Computed values

At the RPBE//r²SCAN+rVV10 level, the etch step Cl(g) → Cl (on the site's own Si), with the surface's Si-Si (the named bond) parted (the first reaction of Cl• near the Si-Si back bond of (*Si)2SiCl2; once the site has reacted with 1 HCl) on Si(111) whose top-layer Si atoms each carry one H (1.15 nm² cell) (remark: r2SCAN+rVV10 missed its lab check on barriers; a barrierless path may exist; another bond may react more easily; its electronic state is in doubt; semilocal DFT tends to lower or remove radicals' barriers; the etchant has already bound at the start; the path was followed in a higher electronic state; the saddle covers only part of the step; the saddle may be that of another motion) shows an energy barrier for the back reaction of 0.66 eV.

According to r²SCAN+rVV10, the etch step (*Si)Ge(OH)3 + H2O(g) → *SiH + Ge(OH)4(g) (H2O breaking the last Ge-Si back bond; once the site has reacted with 2 H2O) on Si0.5Ge0.5(100)-2×1 with one H saturating the dangling bond of each dimer atom (at the Ge that starts bonded to O at 1.78, O at 1.79, O at 1.80 and Si at 2.39 Å, whose 2.39 Å bond breaks, 1.22 nm² cell) (remark: this method missed its lab check on barriers; a higher saddle may lie on the way; may include the relief of strain in an etched pit; one random arrangement of the alloy; the saddle covers only part of the step) has an energy barrier for the back reaction from the adsorbed product complex of 1.81 eV.

According to HSE06-D3(BJ)//r²SCAN+rVV10 with a ωB97M-V cluster correction, the etch step (*O)3Sn(OH) + HF(g) → (*O)3SnF + H2O(g) (HF replacing OH; Sn in place of the reacting Si atom) on α-cristobalite SiO2(101) with 4.9 single silanols per nm² (1.63 nm² cell) (remark: r2SCAN+rVV10 missed its lab check on barriers; a higher saddle may lie on the way; the saddle covers only a later part of the step; the saddle covers only part of the step) has an energy barrier for the back reaction from the adsorbed product complex of 0.10 eV.